DFT results

2H-MoTe2 (P63/mmc) with As on 1% of the Te sites (2.6×10²⁰ cm⁻³), bulk layered crystal, periodic array of neutral dopants, at the undoped r2SCAN+rVV10 lattice, no spin-orbit coupling / r²SCAN on r²SCAN+rVV10 geometries (remark: not checked against measurements; the moment in the relaxation may come from a coarse k-mesh) / magnetic moment per dopant 0.15 μB
α-Ga2O3 (R-3c) with 1.56 at.% of the Ga sublattice occupied by Mo (6.5×10^20 cm^-3), regularly spaced neutral dopants, constrained to the pristine r2SCAN cell, no SO coupling / DFT-r2SCAN (remark: not checked against measurements) / magnetic moment per dopant 3 μB / magnetic moment on Mo 2.48 μB / magnetic moment on Mo's neighbors 0.13 μB
F-43m SiGe containing 3.7×10²⁰ cm⁻³ of Mn_Si defects (1.56% of Si sites), ordered alloy, neutral dopants in a periodic supercell, undoped r2SCAN lattice parameters, without SOC / LAK on r²SCAN geometries (remark: not checked against measurements) / magnetic moment per dopant 3 μB / magnetic moment on Mn 3.75 μB / magnetic moment on Mn's neighbors -0.49 μB
P63mc ZnO containing 1.2×10²¹ cm⁻³ of Tl_Zn substitutional defects (2.78% of Zn sites), regularly spaced neutral dopants, constrained to the pristine r2SCAN cell, no SO coupling / LAK on r²SCAN geometries (remark: not checked against measurements; its carriers are neither clearly free nor bound) / magnetic moment per dopant 0.84 μB / magnetic moment on Tl 0.21 μB / magnetic moment on Tl's neighbors 0.39 μB
P63mc ZnO containing 1.2×10²¹ cm⁻³ of Ce_Zn substitutional defects (2.78% of Zn sites), neutral dopants in periodic images, cell of undoped host at r2SCAN, Cs, no SOC / HSE06 on r²SCAN geometries (remark: not checked against measurements; another form is close in energy, and other methods may prefer it; unreliable, as the coarse k-mesh may polarize the carriers falsely) / magnetic moment per dopant 0.57 μB / magnetic moment on Ce 0.86 μB / magnetic moment on Ce's neighbors -0.04 μB
F-43m AlSb containing 5.4×10²⁰ cm⁻³ of C_Al defects (3.12% of Al sites), regular array of uncharged dopant atoms, r2SCAN+rVV10-optimized cell of the undoped host, spin-orbit effects omitted / LAK on r²SCAN geometries (remark: not checked against measurements) / magnetic moment per dopant 0.87 μB / magnetic moment on C 0.09 μB / magnetic moment on C's neighbors 0.30 μB
R3m-phase InGaZnO4 doped on the Ga site at Pb/(Pb + Ga) = 11.1 at.% (1.4×10²¹ Pb atoms/cm³), Ga and Zn in separate layers, periodic neutral dopants, undoped r2SCAN lattice, site symmetry m / DFT-r2SCAN (remark: not checked against measurements) / magnetic moment per dopant 0.93 μB